DFT results

Pa2SnS6 (C2/c, monoclinic) by r2SCAN+rVV10 -> minimum protactinium–sulfur bond distance d_min 2.58 Å, minimum tin–sulfur bond distance d_min 2.82 Å
Pd3AuP8 (R-3) by r2SCAN meta-GGA -> density of states at the Fermi energy 0.43 per eV per atom
Cs2KLiTe2 (Ibam, orthorhombic) by r2SCAN+rVV10 -> energy above hull (E_hull) 40 meV atom⁻¹, atomisation energy per atom 2.75 eV per atom, density 3.88 g/cm^3, energy of formation including the spin-orbit interaction -1.225 eV per atom
Ag8Al2Sn (C2/m, monoclinic) by r2SCAN meta-GGA -> real part of the dielectric function at 633 nm -14, imaginary part of the dielectric function at 633 nm 14
HgWCl4 (P-1) by r2SCAN+U+rVV10 -> energy above hull (E_hull) 16 meV atom⁻¹, density 5.99 g/cm^3
HfAu8Zn2 (C2/m, monoclinic) by r2SCAN meta-GGA -> total DOS at the Fermi energy calculated with SOC 0.28 per eV per atom
InSb4F13 (I-4, tetragonal) by r2SCAN meta-GGA -> cell volume per atom 16.6 Å^3/atom
CrRh6Zn5 (Cmmm) by r2SCAN meta-GGA -> Cr 3d contribution to N(E_F) in states per eV per Cr atom 0.65, Rh 4d contribution to N(E_F) in states per eV per Rh atom 0.58, Zn 3d contribution to N(E_F) in states per eV per Zn atom 0.020
CaMgAu6 (Pmm2, orthorhombic) by r2SCAN meta-GGA -> cell volume per atom 18.5 Å^3/atom
Cs2PbCu2Cl6 (C2/m, monoclinic) by r2SCAN+rVV10 -> minimum copper–chlorine bond distance d_min 2.22 Å, minimum lead–chlorine bond distance d_min 2.85 Å, minimum cesium–chlorine bond distance d_min 3.49 Å
half-Heusler TiNiSi by HSE06 hybrid DFT -> calculated minimum vertical gap between the valence and conduction bands 1.81 eV, calculated band gap in the presence of spin-orbit coupling 1.03 eV
Ni5Cu3Zn3 (P1) by r2SCAN meta-GGA -> cell volume per atom 11.3 Å^3/atom
ordered NiSb0.5As1.5 (Pm, monoclinic) by r2SCAN meta-GGA -> calculated band gap in the presence of spin-orbit coupling 0.00 eV
La2YPt (Pnma, orthorhombic) by r2SCAN meta-GGA -> minimum yttrium–platinum bond distance d_min 2.85 Å, minimum lanthanum–platinum bond distance d_min 3.00 Å
ScNiRuIn (Pmmm) by r2SCAN meta-GGA -> unscreened intraband plasma energy 2.88 eV, smallest eigenvalue of the unscreened plasma frequency tensor 2.51 eV, lowest plasmon energy 13.22 eV, −Re(ε)/Im(ε) at a wavelength of 633 nm 0.09, solar energy absorption of an opaque layer 44 %, fraction of daylight transmitted by a 10-nm-thick film 28 %
MnPdPtAl (F-43m, cubic) by r2SCAN meta-GGA -> formation energy -0.82 eV per atom
Ra3Nb2O2(PO4)4 (P-1, triclinic) by r2SCAN meta-GGA -> cell volume per atom 15.7 Å^3/atom
YTaRh2 (P4/mmm, tetragonal) by r2SCAN meta-GGA -> reflectivity for light of wavelength 450 nm 47 %, reflectivity for light of wavelength 550 nm 48 %, reflectivity for light of wavelength 633 nm 50 %, reflectivity for light of wavelength 650 nm 50 %
Sr2Ni3ZnGe4 (P-4m2, tetragonal) by r2SCAN meta-GGA -> per-atom electron population of the occupied Ni(3d) states 8.9, Ni 3d-band center vs. E_F (occupied states) -1.82 eV, per-atom electron population of the occupied Zn(3d) states 9.9, Zn 3d-band center vs. E_F (occupied states) -7.51 eV, per-atom electron population of the occupied Ge(4s) states 1.6, Ge 4s-band center vs. E_F (occupied states) -8.66 eV
BaCa2Au3 (Cmmm, orthorhombic) by r2SCAN meta-GGA -> plasma frequency 5.10 eV, square root of the mean-square Fermi velocity 6.57 ×10⁵ m/s, ρ_0 × λ 13.2 ×10⁻¹⁶ Ω m², min. plasma freq. 4.84 eV, maximum Drude plasma frequency 5.26 eV, ρ_0λ along the best axis 12.5 ×10⁻¹⁶ Ω m²
Bi2Cu2O2SeS (P4mm, tetragonal) by r2SCAN meta-GGA -> B/G ratio 2.50, longitudinal wave velocity 3.98 km/s, transverse sound velocity 2.03 km/s, average elastic wave velocity v_m 2.28 km/s, θ_D 265 K, theoretical minimum κ_L 0.68 W/m-K
CaMg3Pd (Cmmm, orthorhombic) by r2SCAN meta-GGA -> average Bader volume of Ca 16.8 Å³, average Bader volume of Mg 16.9 Å³, average Bader volume of Pd 49.0 Å³
HfRh6Al5 (Cmmm, orthorhombic) by r2SCAN meta-GGA -> reflectivity for light of wavelength 450 nm 42 %, reflectivity for light of wavelength 550 nm 44 %, reflectivity for light of wavelength 633 nm 47 %, reflectivity for light of wavelength 650 nm 48 %
antifluorite Rb2Se (Fm-3m, cubic) by r2SCAN+rVV10 -> minimum rubidium–selenium bond distance d_min 3.46 Å